Calculated properties

Compound; Space group; Case; Method; Phonon frequency below which 50% of the heat is carried [cm^-1]; Phonon frequency below which 90% of the heat is carried [cm^-1]
HfP2S6; R3; at 600 K; r2SCAN+rVV10; 39; 75
L12 VPt3; -; T = 300 K; DFT-r2SCAN; 75; 150